DFT results

Within r²SCAN, BaSr8Ca4 (I4/m) is found to have a field gradient Vzz (Ba) of -1.42 ×10²¹ V/m², a field gradient's asymmetry (Ba) of 0.00, a quadrupole coupling size (Ba) of 8.10 MHz, a highest NQR line (Ba) of 4.05 MHz, a field gradient Vzz (Ca) of -0.39 ×10²¹ V/m² and a field gradient's asymmetry (Ca) of 0.17.
In(SeO3)F (P21/m) was studied in r²SCAN, where its field gradient Vzz (In) equals 4.01 ×10²¹ V/m², its field gradient's asymmetry (In) equals 0.56, its quadrupole coupling size (In) equals 74.8 MHz, its highest NQR line (In) equals 12.1 MHz, its field gradient Vzz (Se) equals -34.3 ×10²¹ V/m² and its field gradient's asymmetry (Se) equals 0.16.
Within r²SCAN, Pt7InGe2 (I4/mmm) is found to have a field gradient Vzz (In) of -0.34 ×10²¹ V/m², a field gradient's asymmetry (In) of 0.00, a quadrupole coupling size (In) of 6.39 MHz, a highest NQR line (In) of 1.07 MHz, a field gradient Vzz (Ge) of 0.73 ×10²¹ V/m² and a field gradient's asymmetry (Ge) of 0.00.
Within r2SCAN+rVV10, RbAgGa2Br8 (P-3) is found to have a field gradient Vzz (Rb) of 0.24 ×10²¹ V/m², a field gradient's asymmetry (Rb) of 0.00, a quadrupole coupling size (Rb) of 0.764 MHz, a highest NQR line (Rb) of 0.382 MHz, a field gradient Vzz (Ag) of -1.09 ×10²¹ V/m² and a field gradient's asymmetry (Ag) of 0.00.